Calculated properties

- amorphous InGaZnO4 of low density (5.53 g/cm³), O atom (bonded to 2 In and 1 Ga; 2.83 Å from the defect) at an O vacancy holding one H (charge -1; as H on metal; the missing O was bonded to 3 In and 1 Ga; nearest metals Ga at 1.9 Å, In at 2.6 Å, In at 2.7 Å, In at 3.1 Å and Ga at 3.2 Å): r²SCAN (remark: such values missed their lab check; a learned potential made the glass; metals trap two of the electrons, and in HSE06 such forms are almost never as stable as charge +1; includes a lasting rearrangement of the glass) ¹⁷O quadrupole coupling C_Q (eQV_zz/h) 6.45 MHz, η (EFG) 0.20